Compound  Symmetry  Theory  Result
Ag6SeTe2  C2/c  r2SCAN+rVV10  mean Bader charge (Ag) 0.18 e; mean Bader charge (Te) -0.26 e; mean Bader charge (Se) -0.57 e
LaAuAl4Ge2  R-3m  r2SCAN  mean Bader charge (La) 1.48 e; mean Bader charge (Au) -4.04 e; mean Bader charge (Al) 1.81 e; mean Bader charge (Ge) -2.34 e
PtRhY3  P21/c  r2SCAN  mean Bader charge (Y) 1.53 e; mean Bader charge (Rh) -2.19 e; mean Bader charge (Pt) -2.41 e
Hf4AuC3  P63/mmc  r2SCAN  mean Bader charge (Hf) 1.95 e; mean Bader charge (Au) -1.38 e; mean Bader charge (C) -2.13 e
dimethylammonium trichlorocuprate (C2H8Cl3CuN)  C2/c  r2SCAN+rVV10  mean Bader charge (N) -1.11 e; mean Bader charge (H) 0.18 e; mean Bader charge (Cu) 0.99 e; mean Bader charge (C) 0.26 e; mean Bader charge (Cl) -0.60 e
C13H12HgN8  P-1  r2SCAN+rVV10  mean Bader charge (Hg) 1.03 e; mean Bader charge (C) 0.16 e; mean Bader charge (N) -0.49 e; mean Bader charge (H) 0.07 e
Cs2I5Mn  P4/mmm  r2SCAN+U+rVV10  mean Bader charge (Cs) 0.84 e; mean Bader charge (Mn) 1.21 e; mean Bader charge (I) -0.58 e
Ca2PPd  P21/m  r2SCAN  mean Bader charge (Ca) 1.37 e; mean Bader charge (Pd) -1.23 e; mean Bader charge (P) -1.51 e
Ba2BiFeO6  Fm-3m  r2SCAN+U  mean Bader charge (Ba) 1.59 e; mean Bader charge (Bi) 2.53 e; mean Bader charge (Fe) 1.95 e; mean Bader charge (O) -1.28 e
FeNi  Fd-3m  r2SCAN  mean Bader charge (Fe) 0.27 e; mean Bader charge (Ni) -0.27 e
CuMgSi  C2/m  r2SCAN  mean Bader charge (Mg) 1.62 e; mean Bader charge (Cu) -0.79 e; mean Bader charge (Si) -0.84 e
orthorhombic perovskite strontium plutonate  -  r2SCAN+U  mean Bader charge (Sr) 1.61 e; mean Bader charge (Pu) 2.40 e; mean Bader charge (O) -1.34 e
CeCsPo2  R-3m  r2SCAN+rVV10  mean Bader charge (Cs) 0.74 e; mean Bader charge (Ce) 1.65 e; mean Bader charge (Po) -1.20 e
Fe2C2N3H3F5  C2/c  r2SCAN  mean Bader charge (Fe) 1.85 e; mean Bader charge (C) 1.12 e; mean Bader charge (N) -1.01 e; mean Bader charge (H) 0.31 e; mean Bader charge (F) -0.77 e
K2Li(NH2)3  P42/m  r2SCAN  mean Bader charge (K) 0.82 e; mean Bader charge (Li) 0.89 e; mean Bader charge (N) -1.38 e; mean Bader charge (H) 0.27 e
AlCu2GaIr2Ti2  P-4m2  r2SCAN  mean Bader charge (Ti) 1.49 e; mean Bader charge (Ir) -2.28 e; mean Bader charge (Cu) -0.34 e; mean Bader charge (Ga) 0.34 e; mean Bader charge (Al) 1.91 e
RbTl2CdCl5  Immm  r2SCAN+rVV10  mean Bader charge (Rb) 0.89 e; mean Bader charge (Tl) 0.75 e; mean Bader charge (Cd) 1.21 e; mean Bader charge (Cl) -0.72 e
gadolinium pyrogermanate (Gd2Ge2O7)  P1  r2SCAN  mean Bader charge (Gd) 2.25 e; mean Bader charge (Ge) 2.44 e; mean Bader charge (O) -1.34 e
AuPt4Zn10  R-3m  r2SCAN  mean Bader charge (Pt) -1.10 e; mean Bader charge (Au) -0.92 e; mean Bader charge (Zn) 0.53 e
Ti3Ta4W2  P-1  r2SCAN  mean Bader charge (Ti) 0.96 e; mean Bader charge (Ta) -0.07 e; mean Bader charge (W) -1.31 e
Ag2PdPt3  P-3m1  r2SCAN  mean Bader charge (Pd) 0.12 e; mean Bader charge (Pt) -0.19 e; mean Bader charge (Ag) 0.22 e
CrMo5V6  Cmmm  r2SCAN  mean Bader charge (V) 0.62 e; mean Bader charge (Mo) -0.70 e; mean Bader charge (Cr) -0.18 e
Ni4Sc2Si4Y  Immm  r2SCAN  mean Bader charge (Y) 1.66 e; mean Bader charge (Sc) 1.57 e; mean Bader charge (Ni) -0.56 e; mean Bader charge (Si) -0.64 e
BiCoF6  P-1  r2SCAN+U  mean Bader charge (Bi) 2.33 e; mean Bader charge (Co) 2.02 e; mean Bader charge (F) -0.72 e